First-principles data

CoNi3Si2 (space group P-6m2) | TM | near-Fermi-level density of states (DOS, window half-width ≈ 0.2 eV): 0.640 states/eV per atom
Ag2VPO6 (space group C2/m) | DFT-PBEsol (remark: doubtful) | electron band mass: 3.57 mₑ
BaBiSe2F (space group P4/nmm) | DFT-r2SCAN | strong-absorption onset (α = 10 μm⁻¹): 1.155 eV | reflectivity R(λ = 589 nm): 49.43 % | refractive index at a wavelength of 589 nm: 3.346 | extinction coefficient at 589 nm: 2.753 | refractive index at a wavelength of 193 nm: 1.648 | extinction coefficient at 193 nm: 1.278
ZrPd5Ga (space group P4/mmm), +2% strain along [001], no Poisson relaxation | DFT-r2SCAN | average nearest-neighbor distance: 2.625 angstrom | shortest Ga nearest-neighbour distance: 2.540 angstrom | longest Ga–X distance (X = first-shell neighbor): 2.540 angstrom
Rb4HgP2 (space group R-3m) | vdW-DF-cx | cell volume per atom: 37.6 Å³ per atom
Ba2Sr4N3H3 (space group C2/m), (010) in-plane biaxial strain of +1.5% | vdW-DF2 (remark: doubtful) | hole eff. mass (directional harmonic avg.): 3.319 mₑ
Ti5Ir (space group Cmmm) | HSE12+SOC (remark: doubtful: it includes the strain energy of another functional's geometry) | energy difference ΔE with respect to the C2/m phase: 18.26 meV atom⁻¹
LaRhGa4Si2 (space group P4/mmm) | DFT-HSE06 (remark: without LO-TO splitting) | highest Γ-point phonon frequency: 461 cm⁻¹
FeCu2Al4 (space group R-3m), R-3m order with 50% unlike pairs | DFT-r2SCAN | formation energy from the elements: -0.16 eV/atom
InAlCl6 (space group C2), +0.5% [100] uniaxial strain | HSE06+D3 | calculated direct gap Eg,dir: 5.407 eV | median of the optical transition energies: 11.01 eV | E_strain: 0.058 meV atom⁻¹ | stress along the uniaxial loading direction (positive for tension): 0.226 GPa
C6H4BCl3N2Se (space group C2/m), at a pressure of 1.5 GPa | HSE06+D3(BJ) | electron band mass: 2.29 mₑ
Nb2Sn3S10 (space group C2/m) | rVV10 | calculated direct gap Eg,dir: 0.517 eV